We ran rev-vdW-DF2 on AlNi₃Te₄Br₄ [P1] (remark: doubtful: the cell and its end members may not have kept one structure) and found that its energy relative to the composition-weighted average of NiTeBr and AlTeBr in their C2/m forms is 19.58 meV per atom.

When AlNiTe₂Br₂ [P1̄] is calculated with SevenNet-l3i5 (machine-learned potential) (remark: doubtful: it includes the strain energy of another functional's geometry), the energy relative to the composition-weighted average of NiTeBr and AlTeBr in their C2/m forms is 57.40 meV per atom.